DFT results

When the V_B-O_N associate in h-BN (defect charge 0, spin quantum number S = 1, quasi-C2v symmetry, lattice fixed at experiment) is calculated with r²SCAN on HSE06 geometries, the net spin on all the B atoms is 0.02 electrons, the net spin on all the N atoms is 1.93 electrons and the net spin on all the O atoms is 0.05 electrons.